[HSE06+D3(BJ)] Cd4ZnS3Se2 [Imm2], (100) surface, 8.2 Å film: computed smallest direct gap = 2.683 eV
[PBEsol] In2AlP3 (indium aluminum phosphide) [Cc, No. 9], (010) slab, 18.2 Å film: computed smallest direct gap = 1.452 eV
[HSE06@PBE] CuPt-ordered Ga2PAs: computed smallest direct gap = 1.989 eV [measured: GaP0.5As0.5 (alloy, F-43m): smallest direct gap 2.04 eV (polycrystal, 1e+17 carriers per cm³, 300 K, electroreflectance)]
[HSE06] YScInN3 (yttrium scandium indium nitride) [I4mm, No. 107]: computed smallest direct gap = 1.773 eV
[LDA] alpha-CuInSe2 (110) surface, 6.2 Å film: computed smallest direct gap = 0.881 eV [measured: bulk CuInSe2 (chalcopyrite, I-42d): band gap 1.02 eV]
[PBE+D3(BJ)] LiBiCl4 [C2/m], sheet, 1 layer: computed smallest direct gap = 3.171 eV
[PBE+rVV10L] K2BrI [P4/mmm, No. 123]: computed smallest direct gap = 3.268 eV
[HSE06+D3(BJ)] LaY3O6 [P3m1], (11-20) surface, 7.4 Å film: computed smallest direct gap = 3.975 eV